trigonal cerium oxyselenide (P3̄m1, trigonal) by r2SCAN meta-GGA => density 6.51 g/cm³, energy above competing phases -87 meV/atom, cohesive energy 6.55 eV/atom